First-principles data

TaSiC2 (P-4m2) | r²SCAN | density: 7.841 g/cm³ | mean distance to the nearest neighbour: 1.968 Å | lattice constant a: 3.221 Å | lattice constant c: 4.757 Å | mean distance from the Ta site to its 4 nearest neighbours: 2.077 Å
SbGaO3 (Pnma) | r²SCAN | density: 6.943 g/cm³ | mean distance to the nearest neighbour: 2.014 Å | lattice constant a: 5.697 Å | lattice constant b: 7.640 Å | lattice constant c: 5.263 Å | mean distance from the Ga site to its 6 nearest neighbours: 2.038 Å
cesium tungsten oxide Cs2WO3 (P-62c) | PBEsol | density: 4.930 g/cm³ | mean distance to the nearest neighbour: 2.213 Å | lattice constant a: 6.853 Å | lattice constant c: 8.242 Å | mean distance from the W site to its 3 nearest neighbours: 1.786 Å
PdAgZnGa intermetallic (F-43m) | r²SCAN | density: 9.686 g/cm³ | mean distance to the nearest neighbour: 2.689 Å | lattice constant a: 6.211 Å | mean distance from the Ga site to its 8 nearest neighbours: 2.689 Å
Mn3PtPd2 intermetallic (P4/mmm) | PBEsol (remark: not the ground state) | density: 10.98 g/cm³ | mean distance to the nearest neighbour: 2.669 Å | lattice constant a: 2.922 Å | lattice constant c: 10.14 Å | mean distance from the Pt site to its 8 nearest neighbours: 2.672 Å
barium calcium mercury phosphide BaCaHgP2 (P1), P1 ordering, 50% unlike pairs | r²SCAN | density: 5.330 g/cm³ | mean distance to the nearest neighbour: 2.799 Å | lattice constant a: 8.364 Å | lattice constant b: 8.657 Å | lattice constant c: 8.957 Å
BaTa3O8 (C2/m) | r²SCAN | density: 6.389 g/cm³ | mean distance to the nearest neighbour: 1.943 Å | lattice constant a: 9.039 Å | lattice constant b: 6.097 Å | lattice constant c: 7.625 Å | β of the conventional cell: 91.27 °
Nb2CrRu intermetallic (Fm-3m) | r²SCAN | density: 9.232 g/cm³ | mean distance to the nearest neighbour: 2.705 Å | lattice constant a: 6.247 Å | mean distance from the Nb site to its 8 nearest neighbours: 2.705 Å
Sb2Ga2Se3Te3 (P2/m) | r²SCAN+D3(BJ) | density: 6.111 g/cm³ | mean distance to the nearest neighbour: 2.696 Å | lattice constant a: 6.914 Å | lattice constant b: 4.043 Å | lattice constant c: 9.753 Å | β of the conventional cell: 91.68 °
yttrium phosphide (YP) (Cmcm) | r²SCAN | density: 4.427 g/cm³ | mean distance to the nearest neighbour: 2.802 Å | lattice constant a: 3.810 Å | lattice constant b: 11.31 Å | lattice constant c: 4.172 Å | mean distance from the P site to its 2 nearest neighbours: 2.814 Å; vs measured: YP (Fm-3m): density = 4.32 g/cm³ (X-ray)
Cu3BrI2 (Imm2) | PBEsol | density: 5.863 g/cm³ | mean distance to the nearest neighbour: 2.488 Å | lattice constant a: 4.136 Å | lattice constant b: 12.39 Å | lattice constant c: 5.797 Å | mean distance from the Cu site to its 4 nearest neighbours: 2.525 Å
WHf2S5Te (P3m1) | r²SCAN+rVV10 | density: 6.977 g/cm³ | mean distance to the nearest neighbour: 2.535 Å | lattice constant a: 3.549 Å | lattice constant c: 18.08 Å | mean distance from the W site to its 6 nearest neighbours: 2.470 Å
pyrite-type platinum pernitride, ε_[001] = +1%, uniaxial | HSE06 | density: 13.44 g/cm³ | mean distance to the nearest neighbour: 1.632 Å | shortest distance from Pt to its first shell of neighbours: 2.066 Å | longest distance from Pt to its first shell of neighbours: 2.083 Å | mean transverse strain: -0.103 %
Au2SnSb (P4/mmm) | r²SCAN | density: 11.38 g/cm³ | mean distance to the nearest neighbour: 2.846 Å
magnesium chromium chloride MgCrCl6 (R-3) | PBEsol | density: 2.905 g/cm³ | mean distance to the nearest neighbour: 2.305 Å | lattice constant a: 5.967 Å | lattice constant c: 16.07 Å | mean distance from the Cl site to its 2 nearest neighbours: 2.388 Å
Al2SbBi (P-4m2) | r²SCAN | density: 5.186 g/cm³ | mean distance to the nearest neighbour: 2.704 Å | lattice constant a: 4.433 Å | lattice constant c: 6.269 Å | mean distance from the Al site to its 4 nearest neighbours: 2.715 Å